Si vacancy near the SiO₂/4H-SiC interface, with SiO₂ on both polar faces, 3.8 Å from the SiO₂/4H-SiC(0001̄) interface (C face, interface 2), on the SiC side, site bonded to 4 C; r²SCAN (remark: one site in one model; a metastable level in HSE06; the defect moves or rebonds away from this site; the same calculation in HSE06 missed its lab check); thermodynamic charge-state transition energy (+1/-1) measured from the valence band top of 4H-SiC 1.44 eV